Simulation summary

When a neutral Zn vacancy (site 6 of 6) in MgZn6Te7 [R3m] (42-atom cell, from the pure elements) is calculated with PET-MAD-S 1.6+D3(BJ) (machine-learned potential), the defect formation enthalpy ΔHf is 2.5 eV. When a neutral sulfur vacancy (V_S) (site 6 of 7) in MgCd₂Zn₄S₇ [Cm] (28-atom host supercell, chemical potentials taken from the elemental phases) is calculated with MACE-MPA-0 (machine-learned potential), the defect formation enthalpy ΔHf is 3.0 eV. When PtN₂ [Pa-3] is calculated with DD-r2SCANH, the theoretical largest Eg near the Fermi energy is 1.988 eV and the theoretical energy separation between the highest filled and lowest empty states is 1.988 eV. We ran DFT (PBEsol) on ScTiCu4Ga2 [P4/mmm] and found that its electronic density of states near the Fermi level (within about 0.4 eV) is 0.626 states/eV per atom, its spin polarisation in the vicinity of the Fermi level is 13.32 % and its largest on-site spin moment is 0.288 μB. We ran vdW-DF-cx on a sheet of C2N2H5Cl [Cmc21] (3 layers) (remark: doubtful) and found that its VBM depth below vacuum is 7.4 eV. When a 2D sheet of SiTe₂ [P2₁/c] (1 monolayer) is calculated with HSE03, the theoretical band-gap energy is 2.0 eV. We ran AM05 on Nb4AsP3 [Pmm2] and found that its theoretical energy separation between the highest filled and lowest empty states is 0.000 eV. We ran DD-r2SCANH on MgCd₂S₃ [P3m1] and found that its theoretical largest Eg near the Fermi energy is 3.087 eV and its theoretical energy separation between the highest filled and lowest empty states is 3.087 eV. We ran hybrid DFT (HSE06) on the (010) surface of MnCoAlB₂ [Amm2] (slab thickness = 8.7 Å) (remark: doubtful: it includes the strain energy of another functional's geometry) and found that its specific surface energy is 3.1 J m-2. We ran hybrid DFT (HSE06) on the (001) surface of Au₃Cu₂ [Immm] (slab thickness = 7.5 Å) (remark: doubtful: it includes the strain energy of another functional's geometry) and found that its specific surface energy is 1.0 J m-2. As measured, Cu0.4Au0.6 (alloy) has a mean surface energy of 0.91 J/m² (1123 K). When YGaAl₂ [P4/mmm] is calculated with hybrid DFT (HSE06), the cell volume per atom is 19 Å³ per atom. We ran vdW-DF-C09 on a neutral Ti-on-Rh antisite in BaTiRhP2 [I-4m2] (25-atom cell, from the pure elements) (remark: doubtful: it includes the strain energy of another functional's geometry) and found that its defect formation enthalpy ΔHf is 0.0 eV. When a zinc atom occupying an aluminum lattice site (Zn_Al) (8-fold site) in Rh₃CoAl₄ [P4/mmm] (substitution level 1/16) is calculated with PBEsol+DMFT, the largest persistent d-electron local moment in the paramagnet is 0.225 μB and the largest instantaneous d-electron local moment is 1.348 μB. When the (11-20) surface of Nb₄AgSnC₂ [P-6m2] (slab thickness = 6.3 Å) is calculated with DFT-LDA (remark: doubtful: it includes the strain energy of another functional's geometry), the specific surface energy is 2.5 J m-2. When a magnesium atom occupying a calcium lattice site (Mg_Ca) in Ca₂PtAl₃ [R-3m] (with 25% magnesium) is calculated with DFT (r2SCAN), the electronic density of states near the Fermi level (within about 0.4 eV) is 0.386 states/eV per atom. When Hf₂VS₃Se₃ [Cm] is calculated with HSE12s, the theoretical band-gap energy is 0.0 eV. When the (010) surface of HfSn₂SiO₈ [Immm] (slab thickness = 9.8 Å) is calculated with HSE03, the theoretical band-gap energy is 2.4 eV. When Bi₂Sb₃GaTe₉ [Cm] is calculated with r2SCAN+D4 (remark: doubtful: the gap is so narrow that the bands may be crossed or inverted), the theoretical band-gap energy is 0.1 eV. When NbCo₂Sn [Pmma] is calculated with hybrid DFT (HSE06), the electronic density of states near the Fermi level (within about 0.4 eV) is 0.302 states/eV per atom, the spin polarisation in the vicinity of the Fermi level is 83.23 % and the largest on-site spin moment is 1.592 μB. We ran hybrid DFT (HSE06) on a neutral oxygen interstitial defect (Oᵢ) in La₄Zn₂In [R-3m] (28-atom host supercell, chemical potentials taken from the elemental phases) (remark: doubtful: it includes the strain energy of another functional's geometry) and found that its defect formation enthalpy ΔHf is -4.8 eV. We ran DFT (PBEsol) on the (100) surface of CoPdP [P4/nmm] (7.1 Å film) and found that its work function φ is 4.9 eV. When the (10-10) surface of Y₂ZrZn₃ [P-3m1] (slab thickness = 8.4 Å) is calculated with HISS (remark: doubtful: it includes the strain energy of another functional's geometry), the specific surface energy is 1.4 J m-2. When a zinc atom occupying a tin lattice site (Zn_Sn) in AuIn₃SnSb [Pmm2] (substitution level 1/4) is calculated with DFT (r2SCAN), the unit-cell edge length a is 4.581 Å, the unit-cell parameter b is 5.137 Å, the unit cell dimension c is 6.817 Å, the average nearest-neighbor distance at the 8-coordinate dopant site is 2.869 Å and the ΔV/V (per-atom volumes) is -3.469 %. We ran BEEF-vdW on O substituting for F (site 2 of 3) in Na3NiF6 [P21/c] (1 in 24) and found that its M_tot per cell is 5.001 μB and its largest on-site spin moment is 0.971 μB.